{"formula": "Cs2K3ClI4", "sg": "Immm", "xc": "MACE-MPA-0 (machine-learned potential)", "remark": "doubtful: the cell and its end members may not have kept one structure", "energy relative to the composition-weighted average of Cs5ClI4 and K5ClI4 in their Immm forms [meV per atom]": 10.21}